Simulation summary

triclinic vanadium molybdenum oxide (V$_{2}$Mo$_{2}$O$_{11}$) [P$\bar{1}$] was studied in r2SCAN+rVV10, under hydrostatic pressure, where its bulk modulus under hydrostatic pressure equals 42 GPa.
orthorhombic Li$_{2}$SiO$_{3}$ [C222$_{1}$] was studied in r2SCAN, under hydrostatic pressure, where its bulk modulus under hydrostatic pressure equals 87 GPa.